Computed values

## elementary step SiH<sub>3</sub>Cl* → SiH<sub>3</sub>* + Cl* on the Si termination of TaSi<sub>2</sub>(10-12) at 7.9 nm⁻² Br precoverage, periodic surface cell of 1.53 square nanometres
rev-vdW-DF2 results
remark: this method missed its lab check on clean surfaces' barriers; the layer has a lower arrangement that the search missed; the surface itself rearranges; the layer rearranges into a higher form than its reference, and a lower one may exist; may include a further rebuilding of the surface
energy of the transition state relative to the gas-phase reactant: 1.53 eV

## the reaction (CH3)2NNH2* → N(CH3)2* + NH2* on Ir(111) precovered with 2.9 PF3 per nm², 1.03 nm² cell
optB88-vdW//rev-vdW-DF2 results
remark: the same calculation in rev-vdW-DF2 missed its lab check on clean surfaces' barriers; any barrier to entering the layer is left out
energy of the transition state relative to the gas-phase reactant: -1.84 eV

## elementary step TaCl<sub>5</sub>* → TaCl<sub>4</sub>* + Cl* on the Al termination of Al<sub>3</sub>Ta(110) at 4.3 nm⁻² I precoverage, periodic surface cell of 1.4 square nanometres
RPBE//rev-vdW-DF2 results
remark: any barrier to entering the layer is left out; the top lies below the separated reactants or products
energy of the transition state relative to the gas-phase reactant: 1.08 eV

## O<sub>2</sub>* → 2O* step on Ru(0001) precovered with N,N'-dimethylacetamidinate (Me-amd) at 3.1 per nm², 1.59 nm² cell, Me-amd: N,N'-dimethylacetamidinate
optB88-vdW//rev-vdW-DF2 results
remark: the same calculation in rev-vdW-DF2 missed its lab check on clean surfaces' barriers; any barrier to entering the layer is left out
energy of the transition state relative to the gas-phase reactant: -2.60 eV

## H<sub>2</sub>O<sub>2</sub>* → OOH* + H* step on the (111) facet of Rh precovered with 1.3 hfac per nm², 1.57 nm² cell, hfac: hexafluoroacetylacetonate
optB88-vdW//rev-vdW-DF2 results
remark: the same calculation in rev-vdW-DF2 missed its lab check on clean surfaces' barriers; any barrier to entering the layer is left out; only an estimate, as no saddle converged; a reactant or product has no intact minimum
energy of the transition state relative to the gas-phase reactant: -0.11 eV

## the reaction Al(CH3CH(CH2)CH3)3* → Al(CH3CH(CH2)CH3)2* + CH3CH(CH2)CH3* on Al-terminated RuAl(100) precovered with 1.9 acac per nm², 1.61 nm² cell, acac: acetylacetonate
rev-vdW-DF2 results
remark: this method missed its lab check on clean surfaces' barriers; the barrier may be too high, as the path starts above the reactants' lowest state; any barrier to entering the layer is left out; only an estimate, as no saddle converged
energy of the transition state relative to the gas-phase reactant: -0.84 eV

## reaction ScCp3* → ScCp2* + (Cp)* on Al/Sc-terminated Al3Sc(111) precovered with 2.5 (Cp) per nm², periodic surface cell of 2.03 square nanometres
optB88-vdW//rev-vdW-DF2 results
remark: the same calculation in rev-vdW-DF2 missed its lab check on clean surfaces' barriers; any barrier to entering the layer is left out; only an estimate, as no saddle converged
energy of the transition state relative to the gas-phase reactant: -0.43 eV

## reaction chd* → cyclo[CH2CHCHCHCHCH]* + H* on Mo(110) precovered with 1.1 PhMe per nm², 1.75 nm² cell, chd: 1,3-cyclohexadiene
r2SCAN+rVV10//rev-vdW-DF2 results
remark: the same calculation in rev-vdW-DF2 missed its lab check on clean surfaces' barriers; any barrier to entering the layer is left out
energy of the transition state relative to the gas-phase reactant: -2.53 eV

## reaction Si<sub>3</sub>H<sub>8</sub>* → SiH<sub>3</sub>SiHSiH<sub>3</sub>* + H* on Si-terminated Mo<sub>3</sub>Si(110) precovered with 3.0 CO per nm², periodic surface cell of 1.35 square nanometres
RPBE//rev-vdW-DF2 results
energy of the transition state relative to the gas-phase reactant: -0.32 eV
energy of the transition state less that on the clean surface, both relative to the gas: 0.10 eV

## reaction Ni(tmeda)Cl2* → Ni(CH3N(CH2)CH2CH2N(CH3)CH3)Cl2* + H* on Al/Ni-terminated NiAl(110) precovered with 21.9 Ni per nm², 1.64 nm² cell, tmeda: tetramethylethylenediamine
optB88-vdW//rev-vdW-DF2 results
remark: the same calculation in rev-vdW-DF2 missed its lab check on clean surfaces' barriers; the program warned about an electronic state
energy of the transition state relative to the gas-phase reactant: -1.95 eV
energy of the transition state less that on the clean surface, both relative to the gas: -1.62 eV

## reaction Ti(N(CH3)2)3(Cp)* → Ti(CH3NCH2)(N(CH3)2)2(Cp)* + H* on Si-terminated C49-TiSi2(021) (axes a < c < b)
RPBE//rev-vdW-DF2 results
energy of the transition state relative to the gas-phase reactant: 0.87 eV

## reaction Cu(P(CH3)3)(acac)* → Cu(P(CH3)3)* + acac* on Al-terminated θ-CuAl2(001) precovered with 8.2 O per nm², 1.83 nm² cell, acac: acetylacetonate
r2SCAN+rVV10//rev-vdW-DF2 results
remark: the same calculation in rev-vdW-DF2 missed its lab check on clean surfaces' barriers; the layer has a lower arrangement that the search missed; the saddle has no imaginary mode on a rigid slab; the surface itself rearranges; counts from the reactant's rearranged layer; the search may have missed a lower arrangement of the layer; any barrier to entering the layer is left out; the saddle is mainly another motion than the bond's breaking
energy of the transition state relative to the gas-phase reactant: -4.25 eV

## HCl* decomposition into Cl* + H* on aluminum/rhodium-terminated RhAl(110) with 6.9 Cl per nm² already adsorbed, periodic surface cell of 1.01 square nanometres
r2SCAN+rVV10//rev-vdW-DF2 results
remark: the same calculation in rev-vdW-DF2 missed its lab check on clean surfaces' barriers; any barrier to entering the layer is left out
energy of the transition state relative to the gas-phase reactant: -0.13 eV

## elementary step AlI<sub>3</sub>* → AlI<sub>2</sub>* + I* on IrAl(110) (Al/Ir termination) precovered with 4.9 I nm⁻², periodic surface cell of 1.02 square nanometres
optB88-vdW//rev-vdW-DF2 results
remark: the same calculation in rev-vdW-DF2 missed its lab check on clean surfaces' barriers; any barrier to entering the layer is left out
energy of the transition state relative to the gas-phase reactant: -0.52 eV

## SiH<sub>3</sub>Cl* → SiH<sub>2</sub>Cl* + H* on CoSi(100) (Co/Si-terminated) with 3.2 nm⁻² of preadsorbed N,N'-dimethylacetamidinate, 1.56 nm² cell, Me-amd: N,N'-dimethylacetamidinate
optB88-vdW//rev-vdW-DF2 results
remark: the same calculation in rev-vdW-DF2 missed its lab check on clean surfaces' barriers; the layer has a lower arrangement that the search missed; the surface itself rearranges; the layer rearranges into a higher form than its reference, and a lower one may exist
energy of the transition state relative to the gas-phase reactant: -0.45 eV

## Si<sub>3</sub>H<sub>8</sub>* → SiH<sub>3</sub>SiHSiH<sub>3</sub>* + H* on Ni/Si-terminated NiSi(111) with 1.3 iPr-amd per nm², 1.54 nm² cell, iPr-amd: N,N'-diisopropylacetamidinate
RPBE//rev-vdW-DF2 results
remark: a lower path, on which other bonds change too, may exist
energy of the transition state relative to the gas-phase reactant: 1.41 eV

## the reaction SiH2I2* → SiH2I* + I* on Si-terminated PtSi(011) (axes b < a < c) precovered with 17.7 Pt per nm², 1.58 nm² cell
RPBE//rev-vdW-DF2 results
remark: the saddle is mainly another motion than the bond's breaking; further bonds break past the saddle
energy of the transition state relative to the gas-phase reactant: 0.13 eV
energy of the transition state less that on the clean surface, both relative to the gas: -0.29 eV

## SiCl<sub>4</sub>* → SiCl<sub>3</sub>* + Cl* on the Si-terminated tetragonal MoSi<sub>2</sub>(112) surface with 4.0 N(CH<sub>3</sub>)<sub>2</sub>/nm² preadsorbed, periodic surface cell of 1.24 square nanometres
RPBE//rev-vdW-DF2 results
remark: the barrier may be too low, as DFT didn't follow the whole path
energy of the transition state relative to the gas-phase reactant: 1.46 eV

## reaction Si<sub>2</sub>H<sub>6</sub>* → SiH<sub>3</sub>SiH<sub>2</sub>* + H* on Si-terminated NiSi<sub>2</sub>(111) precovered with 1.7 PF<sub>3</sub> per nm², periodic surface cell of 1.15 square nanometres
RPBE//rev-vdW-DF2 results
energy of the transition state relative to the gas-phase reactant: 0.89 eV
energy of the transition state less that on the clean surface, both relative to the gas: 0.01 eV

## SiH<sub>3</sub>CH<sub>3</sub>(ads) → SiH<sub>2</sub>CH<sub>3</sub>(ads) + H(ads) on Si-terminated CoSi<sub>2</sub>(111), iPr-dad-precovered at 0.7 nm⁻², 1.49 nm² cell, iPr-dad: 1,4-diisopropyl-1,4-diazabutadiene
r2SCAN+rVV10//rev-vdW-DF2 results
remark: the same calculation in rev-vdW-DF2 missed its lab check on clean surfaces' barriers; any barrier to entering the layer is left out; DFT didn't follow the whole path; an earlier saddle may be higher; the top lies below the separated reactants or products
energy of the transition state relative to the gas-phase reactant: -0.57 eV

## reaction Al(C2H5)2(Cp)* → Al(C2H5)2* + (Cp)* on Al/Cu-terminated η2-CuAl(001) (axes b < c < a)
r2SCAN+rVV10//rev-vdW-DF2 results
remark: the same calculation in rev-vdW-DF2 missed its lab check
energy of the transition state relative to the gas-phase reactant: -1.47 eV

## reaction SiH3CH3* → CH3* + SiH3* on Si-terminated IrSi(011) (axes b < a < c) precovered with 2.5 CH2CHCH2 per nm², periodic surface cell of 1.57 square nanometres
RPBE//rev-vdW-DF2 results
energy of the transition state relative to the gas-phase reactant: 2.89 eV
energy of the transition state less that on the clean surface, both relative to the gas: 1.00 eV

## elementary reaction WO<sub>2</sub>Cl<sub>2</sub>* → WO<sub>2</sub>Cl* + Cl* on Si-terminated WSi<sub>2</sub>(112) (tetragonal phase) at a preadsorbed Si coverage of 14.5 nm⁻², periodic surface cell of 1.24 square nanometres
RPBE//rev-vdW-DF2 results
remark: the search may have missed a lower arrangement of the layer
energy of the transition state relative to the gas-phase reactant: -0.35 eV
energy of the transition state less that on the clean surface, both relative to the gas: 0.63 eV